First-principles data

| formula | symmetry | theory | result |
|---|---|---|---|
| LaAl3 intermetallic | Pm-3m | SG4 | atomic volume 21 Å³ per atom |
| TiFe2Cr intermetallic | P4/mmm | PBEsol+SOC | near-Fermi-level density of states (DOS, window half-width ≈ 0.2 eV) 1.247 states/eV per atom; maximum spin magnetic moment on a single atom 1.237 μB; largest single-atom μ_orb (magnitude) 0.026 μB |
| HfZrTi2As2 (hafnium zirconium titanium arsenide) | I4mm | r2SCAN | near-Fermi-level density of states (DOS, window half-width ≈ 0.2 eV) 0.474 states/eV per atom |
| CsKO2 | C2/c | WC | calculated band gap Eg 2.1 eV |